First-principles data

[DFT-PBEsol] strontium nitride fluoride (Sr2NF) (Fd-3m): enthalpy of formation = -1.94 eV per atom
[DFT-PBEsol] Ir2RhAl4 (R-3m): enthalpy of formation = -0.87 eV per atom